Calculated properties

According to r2SCAN, a Si dangling bond (backed by three Si, a centre of the Pb family) with added OH near the interface of model 3 of the SiO₂/Si(001) interface (0.9 Å from interface 1 on the Si side) (remark: one site in one model; shallow levels aren't counted; a lower structure may be missing; includes a wider rearrangement of the stack) has a stable charge across the gap of Si of 0.00 e.
According to HSE06, a Si dangling bond (backed by two Si and one O) with added H near the interface of HfO2/SiO2 on Si(001) (model 2) (at a depth of 0.6 Å in Si, measured from interface 4 between its lower (001) face and SiO₂) (remark: one site in one model; shallow levels aren't counted; a lower structure may be missing) has a stable charge across the gap of Si of 0.00 e.
According to r2SCAN, a trivalent silicon center (three Si-Si back bonds) plus added chlorine near the (001) Si/HfO₂ boundary (0.6 Å into the silicon from its upper (001) interface with HfO₂ (interface 1)) (remark: one site in one model; shallow levels aren't counted; a lower structure may be missing) has a stable charge across the gap of Si of 0.00 e.
At the TASK level, oxygen vacancy near the Si₄O₅N₂/Si(001) interface (2.7 Å from interface 2 in a-Si₄O₅N₂, coordinated by 2 Si) (remark: one site in one model; shallow levels aren't counted) shows a stable charge across the gap of Si of 0.00 e.